{"compound": "TaN (tantalum mononitride)", "space_group": "P6̄2m", "system": "Ir_N center", "method": "PBEsol on r²SCAN geometries", "remark": "not checked against measurements; may not be converged with the cell's size", "solution energy of Ir relative to bulk Ir and N₂ [eV]": 8.24}
{"compound": "amorphous In-Ga-Zn oxide (In:Ga:Zn = 2:3:1)", "system": "O atom (bonded to 1 In, 2 Ga and 1 Zn; 3.05 Å from the defect) at an O vacancy holding one H (charge -1; as H on metal; the missing O was bonded to 1 In, 1 Ga and 2 Zn; nearest metals Zn at 1.8 Å, Zn at 1.9 Å, Ga at 2.1 Å, In at 2.4 Å and In at 3.4 Å)", "method": "DFT (r2SCAN)", "remark": "such values missed their lab check; a learned potential made the glass; metals trap two of the electrons, and in HSE06 such forms are almost never as stable as charge +1", "¹⁷O quadrupolar coupling constant C_Q [MHz]": 4.37, "EFG asymmetry parameter η": 0.25}
{"compound": "transition state of the gas-phase protolysis MoH(CH3O)Cp2 + CH3OH → Mo(CH3O)2Cp2 + H2", "system": "singlet path", "method": "ωB97X-D3(BJ)", "length of the breaking Mo–H bond [Å]": 1.88, "MBO of the breaking Mo–H bond": 0.50, "length of the breaking H–O bond [Å]": 1.25, "MBO of the breaking H–O bond": 0.38, "length of the forming Mo–O bond [Å]": 2.09, "Mayer's bond order for the nascent molybdenum-oxygen bond": 0.45}
{"compound": "bare TiN(100)", "system": "C atom (bonded to H and 2 C; one of 3 alike) of intact adsorbed MgCp2, coverage 0.86 per nm²", "method": "RPBE ΔSCF on r²SCAN+rVV10 geometries", "remark": "its lab check passed, but had no case like this; partly dissociated, with a bond stretched by over 18%", "C 1s binding energy (referenced to the Fermi level, calibrated to one measured line) [eV]": 284.71}